Computed values

Calculations on 1T-NbSe$_{2}$ ([11$\bar{2}$0]–[0001] shear strain: +1.8%) with BEEF-vdW (remark: without LO-TO splitting) yield a highest zone-center phonon frequency of 297 cm⁻¹.
Calculations on Co$_{2}$LuBGe [I4mm] with PBEsol yield a bulk modulus of 165 GPa.
Calculations on PtBa$_{2}$I [P2$_{1}$/m] with PBEsol yield a density of 7.094 g/cm³, a mean distance to the nearest neighbour of 3.239 Å, a lattice constant a of 6.431 Å, a lattice constant b of 4.703 Å, a lattice constant c of 9.380 Å and a β of the conventional cell of 100.1 °.
With r2SCAN, we obtain for GeBiF$_{5}$ [C2/c] (remark: without LO-TO splitting) a highest zone-center phonon frequency of 509 cm⁻¹.